[HSE06 hybrid DFT] Mo2Te6W, nanosheet (remark: doubtful: it includes the strain energy of another functional's geometry): E_mix (reference: MoTe2 and WTe2 sheets of the same type) = -1.322 meV/atom
[PET-OMat-S (machine-learned potential)] Mo3WTe8, sheet: E_mix (reference: MoTe2 and WTe2 sheets of the same type) = -1.088 meV/atom